Calculated properties

Ti₃C₂P (P6₃/mmc, No. 194)
functional: DFT-LDA
calculated band gap: 0.00 eV